DFT results

* Si-terminated HfSi(210) slab with SiBr₂I adsorbed (bulk axes b < c < a): rev-vdW-DF2 shortest bond from adsorbate Br to surface Hf 2.74 Å, shortest bond from adsorbate Si to surface Hf 2.63 Å, shortest bond from adsorbate I to surface Hf 2.99 Å, longest Br-Si bond length within the adsorbate 2.50 Å, Si-I bond length within the adsorbate 2.75 Å